r2SCAN run on KPbIrH6 (P3m1, trigonal), Va_K^0 defect, 72-atom cell finished: computed widest gap near the Fermi level = 1.044 eV, computed gap between filled and empty levels = 0.272 eV
GW (G₀W₀@r2SCAN) run on rutile (TiO2), Se_O defect, 1 in 32 finished: computed widest gap near the Fermi level = 2.825 eV, computed gap between filled and empty levels = 2.825 eV; vs experiment: undoped TiO2 (rutile, P42/mnm): band gap = 3.05 eV (approximate)
HSE06 run on YIrGa (Pnma, orthorhombic), (001) face, 11.5 Å film (remark: doubtful: it includes the strain energy of another functional's geometry) finished: surface energy = 1.6 J/m2
PET-MAD-S 1.6 (machine-learned potential) run on BaCaAu2 (Fm-3m, cubic), (110) face, 5.3 Å film finished: surface energy = 0.4 J/m2